Computed values

[r2SCAN with HSE06 band edges] Al7BN8 (Cm), Se substitutional on N (Se_N), ordered alloy, 2a site coordinated by 1 B and 3 Al at an average distance of 1.83 Å, chemical potentials set to those of the pure elements (remark: a lower state may be missing; not converged with the cell's size; not checked against measurements): formation energy for E_F in the middle of the band gap = 3.54 eV, preferred defect charge q with the electron chemical potential at mid-gap = 1 e